DFT results

1. amorphous In-Ga-Zn oxide (In:Ga:Zn = 5:1:3), O atom (bonded to 1 In, 1 Ga and 1 Zn at 1.83 to 1.99 Å), defect-free, quenched sample 3: LAK on r²SCAN geometries (remark: such values missed their lab check; a learned potential made the glass) ¹⁷O quadrupole coupling C_Q (eQV_zz/h) 4.65 MHz
2. amorphous InGaZnO4 of low density (5.53 g/cm³), O atom (bonded to 1 In, 2 Ga and 1 Zn; 3.66 Å from the defect) at an O vacancy (charge 0; the missing O was bonded to 1 Ga and 3 Zn; nearest metals Zn at 1.7 Å, Ga at 1.8 Å, Zn at 2.2 Å, Zn at 3.3 Å and Zn at 3.5 Å): HSE06 on r²SCAN geometries (remark: such values missed their lab check; a learned potential made the glass) ¹⁷O quadrupole coupling C_Q (eQV_zz/h) -2.75 MHz
3. amorphous In-Ga-Zn oxide (In:Ga:Zn = 2:1:1), O atom (bonded to 2 In, 1 Ga and 1 Zn; 3.57 Å from the defect) at an O vacancy holding two H (charge 0; as two H on metals; the missing O was bonded to 1 In, 1 Ga and 2 Zn; nearest metals In at 1.9 Å, Ga at 2.0 Å, Zn at 2.1 Å, Zn at 2.2 Å and Zn at 3.6 Å): HSE06 on r²SCAN geometries (remark: such values missed their lab check; a learned potential made the glass; the sign means little, as η is near 1) ¹⁷O quadrupole coupling C_Q (eQV_zz/h) 0.43 MHz
4. a-In–Ga–Zn–O with cation ratio In:Ga:Zn = 2:2:1, O atom (bonded to 2 In and 1 Ga; 2.34 Å from the defect) at interstitial H (charge +1; as a hydroxyl; nearest metals In at 2.6 Å, In at 2.8 Å, In at 2.9 Å, In at 3.0 Å and Ga at 3.1 Å): LAK on r²SCAN geometries (remark: such values missed their lab check; a learned potential made the glass) ¹⁷O quadrupole coupling C_Q (eQV_zz/h) 5.63 MHz
5. amorphous In-Ga-Zn oxide (In:Ga:Zn = 2:1:2), O atom (bonded to 1 In, 1 Ga and 1 Zn; 3.58 Å from the defect) at an O vacancy (charge +2; the missing O was bonded to 3 In; nearest metals In at 2.5 Å, In at 2.5 Å, In at 2.5 Å, In at 3.3 Å and Zn at 3.4 Å): LAK on r²SCAN geometries (remark: such values missed their lab check; a learned potential made the glass; includes a lasting rearrangement of the glass) ¹⁷O quadrupole coupling C_Q (eQV_zz/h) -2.56 MHz
6. amorphous gallium zinc oxide with an atomic Ga:Zn ratio of 1:5, O atom (bonded to 5 Zn; 3.12 Å from the defect) at interstitial H (charge +1; as a hydroxyl; nearest metals Zn at 2.4 Å, Zn at 2.5 Å, Zn at 2.5 Å, Zn at 2.6 Å and Zn at 2.6 Å): HSE06 on r²SCAN geometries (remark: such values missed their lab check; a learned potential made the glass) ¹⁷O quadrupole coupling C_Q (eQV_zz/h) -2.12 MHz
7. amorphous indium gallium oxide with an atomic In:Ga ratio of 3:1, O atom (bonded to 3 In; to 4 In without the defect; 1.80 Å from the defect) at interstitial H (charge +1; as a hydroxyl; nearest metals In at 2.7 Å, In at 2.8 Å, In at 2.8 Å, In at 3.0 Å and In at 3.0 Å): HSE06 on r²SCAN geometries (remark: such values missed their lab check; a learned potential made the glass; includes a lasting rearrangement of the glass) ¹⁷O quadrupole coupling C_Q (eQV_zz/h) 4.81 MHz